MgAuGa₂ (space group P6₃mc, no. 186) by r²SCAN => computed E_gap 0.00 eV
GdFe2Co4Si2 (space group P4/mmm) by r²SCAN => V/N 13.5 Å³/atom
LaAsTe (space group P4/nmm) by GGA-PBE => formation enthalpy -1.23 eV per atom
Hf2TeBr6 (space group P-1) by r2SCAN+rVV10 (remark: the crystal is unstable) => ΔE for Br(s) release 1.30 eV per atom
NaCa2TiO4 (space group C2/c) by r²SCAN => highest magnetic moment on any atom 0.65 Bohr magnetons, magnetisation μ_0M 0.00 T, ferromagnetic stabilization energy relative to the lowest competing magnetic order -14 meV per magnetic atom
CaMn₂O₄ (space group Fddd, no. 70) by r2SCAN+U => net magnetic moment μ 0.00 μB per atom
Ba₂Yb(BO₃)₂ (space group C2/m, no. 12) by r²SCAN => compression modulus 88 GPa
ErMnSi (space group Pnma, no. 62) by r²SCAN => theoretical density 7.49 g/cm³, E_hull (compound itself excluded from the hull) -8 meV/atom, density of states at the Fermi energy 0.76 per eV per atom
Y₃Pt₂AgIn₃ (space group P6̄2m, no. 189) by r²SCAN => compression modulus 98 GPa
Lu₃InO₆ (space group R3̄, no. 148) by r²SCAN => theoretical density 8.89 g/cm³, E_hull (compound itself excluded from the hull) 18 meV/atom, E_coh per atom 6.58 eV per atom
YNI (space group C2/m, no. 12) by r2SCAN+rVV10 => theoretical density 5.42 g/cm³, E_hull (compound itself excluded from the hull) 167 meV/atom, E_coh per atom 5.00 eV per atom
LiBiFe₂O₆ (space group Fdd2, no. 43) by r2SCAN+U => net magnetic moment μ 0.00 μB per atom
Rb₂ZnF₄ (space group Pnma, no. 62) by r2SCAN+rVV10 => net magnetic moment μ 0.00 μB per atom
Rb₂NaGdCl₆ (space group I4/m, no. 87) by r2SCAN+rVV10 => formation enthalpy -2.47 eV per atom
LaCd₃Bi₃ (space group Cm, no. 8) by r²SCAN => net magnetic moment μ 0.00 μB per atom
Y₂MnCo₃ (space group R3̄m, no. 166) by r²SCAN => net magnetic moment μ 1.07 μB per atom
Li₃Ni₆BeB₂ (space group R3̄m, no. 166) by r²SCAN => theoretical density 5.16 g/cm³, E_coh per atom 4.25 eV per atom, density of states at the Fermi energy 0.43 per eV per atom
Li3Y3FeSb2 (space group P-62m) by GGA-PBE => V/N 22.2 Å³/atom
U₃O₈ (space group C2/m, no. 12) by r2SCAN+U => formation enthalpy -3.28 eV per atom; vs experiment: U3O8 (orthorhombic, Amm2): formation enthalpy = -3574.8 kJ/mol (298 K)
AcMoO₃ (space group Pnma, no. 62) by r2SCAN+U => V/N 14.1 Å³/atom
Ba₂CuTeO₆ (space group I4/mmm, no. 139) by r2SCAN+rVV10 => formation enthalpy -2.08 eV per atom
NaAu3Zn2 (space group P6/mmm) by GGA-PBE => theoretical density 10.35 g/cm³, E_hull (compound itself excluded from the hull) 19 meV/atom, E_coh per atom 2.33 eV per atom, density of states at the Fermi energy 0.43 per eV per atom
HfTaV3W (space group P63mc) by r²SCAN => rigidity modulus 56 GPa, Young's modulus E 154 GPa
Na₄Co₃F₁₂ (space group P1̄, no. 2) by r2SCAN+U => V/N 12.1 Å³/atom